Task: estimate the LAK on r2SCAN geometries result for an O atom (bonded to 2 In and 1 Ga; 3.04 Å from the defect) at interstitial H (charge -1; as a hydroxyl; nearest metals Ga at 2.3 Å, Ga at 2.8 Å, In at 3.3 Å, In at 3.3 Å and In at 3.6 Å) in a-InGaZnO$_4$ cooled at a rate of 270 × 10¹² K/s (remark: such values missed their lab check; a learned potential made the glass; metals trap two of the electrons, and in HSE06 such forms are almost never as stable as charge +1).
Answer: ¹⁷O quadrupole coupling C_Q (eQV_zz/h) 4.17 MHz